First-principles data

AlN(10-10) with coadsorbed NH2 and H, one on each first-layer Al and N atom, respectively, Cl atom (bonded to Al) of intact adsorbed AlCl3, adsorbed at a surface density of 1.08 × 10¹⁴ per cm² by r2SCAN+rVV10 → length of the Cl–Al bond 2.13 angstrom, height above the topmost non-hydrogen atom of the adsorbate-free surface 3.3 angstrom